Task: estimate the r2SCAN+rVV10 result for LaAsSe (P2₁/m).
Answer: As NQCC (absolute value) 250 MHz, frequency of the uppermost As NQR line 127 MHz, principal component of the electric field gradient at the selenium site -2.82 ×10²¹ V/m² and EFG asymmetry (Se) 0.78